First-principles data

Task: estimate the DFT-PBEsol result for CuSn [P2₁/m, no. 11].
Answer: lowest q = 0 optical phonon frequency ν_opt (minus sign if imaginary) 85.27 cm^-1

Q: What does DFT-PBEsol give for TaIr₅ [Cmmm, no. 65] (+1.5% biaxial strain in the (001) plane)?
A: The volume is 14.7 Å3/atom.

Task: estimate the mTASK result for InBiTe₂ [R3m, no. 160].
Answer: orientationally averaged effective hole mass (harmonic average) 0.145 m₀

Task: estimate the DFT-PBEsol result for InGaAlN₃ [Cm, no. 8].
Answer: arithmetic mean of the Voigt and Reuss shear moduli 88.08 GPa, modulus of elasticity (Hill average) 225.8 GPa, ν (Hill average) 0.282, empirically estimated Vickers hardness 13.30 GPa and longitudinal wave velocity of the polycrystalline aggregate 7.116 km s⁻¹

Task: estimate the DFT-r2SCAN result for AlHf₄N₄ [I4/m, no. 87] (at 8 GPa) (remark: without LO-TO splitting).
Answer: highest phonon wavenumber at q = 0 (without LO–TO splitting) 579 cm^-1

Q: What does MACE-MPA-0 (machine-learned potential) give for Ca3InO [Pm-3m] (at 4 GPa)?
A: The volume is 22.1 Å3/atom.

Task: estimate the PET-OMAD-S (machine-learned potential) result for CdZn3S3Te [Cm] (+3% uniaxial strain along [100], other dimensions held).
Answer: lowest q = 0 optical phonon frequency ν_opt (minus sign if imaginary) 39.70 cm^-1

Q: What does PET-MAD-S 1.6 (machine-learned potential) give for LaInS₂ [R3̄m, no. 166]?
A: The ΔHf is -1.50 eV per atom.

Task: estimate the DFT-r2SCAN result for HgZnSeTe [Cc].
Answer: polycrystalline transverse sound velocity 1.700 km s⁻¹ and Debye temperature ΘD from the average sound velocity 185.3 K

Q: What does DFT-r2SCAN give for MgNiSi [P4/nmm, no. 129]?
A: The volume is 14.9 Å3/atom.

Q: What does DFT-r2SCAN give for stannite Cu₂HgSnSe₄ [I4̄2m, no. 121] (+0.5% uniaxial strain along [110])?
A: The calculated band-gap energy is 0.00 eV.
In the lab, unstrained Cu2HgSnSe4 (tetragonal, I-42m) shows a band gap of 0.17 eV.

Task: estimate the optPBE-vdW result for LaZnPb [P6₃mc, no. 186].
Answer: density of states N(E) averaged over approximately EF ± 0.2 eV 0.746 states/eV per atom

Q: What does DFT-r2SCAN give for BaLa2ZnSe5 [I4/mcm] (on the lattice of BaLa2ZnS5) (remark: doubtful)?
A: The static dielectric constant κ is 16.5.

Task: estimate the DFT-r2SCAN result for Ti₃Ru [Immm, no. 71] (remark: without LO-TO splitting).
Answer: highest phonon wavenumber at q = 0 (without LO–TO splitting) 283 cm^-1

Q: What does DFT-r2SCAN give for MgNb₂Ti [P4/mmm, no. 123] (remark: doubtful)?
A: The density of states N(E) averaged over approximately EF ± 0.2 eV is 0.951 states/eV per atom and the mean carrier speed at the Fermi energy is 2.845 10⁵ m/s.

Q: What does PET-OMAD-S (machine-learned potential) give for PbGe₁₂Si₃ [P3m1, no. 156]?
A: The bulk modulus K is 63 GPa.

Task: estimate the DFT-HSE06 result for Zn₃AgCu₂ [P4/mmm, no. 123] (remark: doubtful: it relaxed to a cell whose proportions differ from the given one's by over 8%).
Answer: calculated band-gap energy 0.00 eV

Task: estimate the DFT-PBEsol result for Sr₃Sc₂Cu₂O₅Se₂ [I4/mmm, no. 139] (remark: without LO-TO splitting).
Answer: highest phonon wavenumber at q = 0 (without LO–TO splitting) 738 cm^-1

Task: estimate the GFN1-xTB (tight binding) result for zinc-blende AlAs [F-43m] (+1.5% biaxial strain in the (110) plane).
Answer: strain energy per atom 3.608 meV/atom and average in-plane stress (tensile positive) 1.769 GPa

Q: What does DFT-r2SCAN give for VCuGa₂ [P4/mmm, no. 123]?
A: The resistivity ρ at 300 K is 8.8 μΩ-cm.

Q: What does LDA+U give for Li₂SrTiO₄ [I4̄2m, no. 121]?
A: The electron band mass is 1.76 m₀.

Task: estimate the DFT-PBEsol result for Mg4PtCu [I422].
Answer: resistivity ρ at 300 K 7.1 μΩ-cm

Q: What does r2SCAN0 give for Sc₇InO₁₂ [Pm, no. 6]?
A: The calculated Eg^dir is 5.396 eV.

Q: What does N12 give for Hf2PbC [P63/mmc] (+0.75% biaxial strain in the (0001) plane)?
A: The volume is 17.6 Å3/atom.